Computed values

[PBEsol+SOC] Ru2CoNi3(11-20) [No. 156], 3.9 Å thick film: density of states within about 0.2 eV of the Fermi level = 1.603 states/eV per atom, largest spin moment on one atom = 1.779 μB, largest orbital moment on one atom, in size = 0.087 μB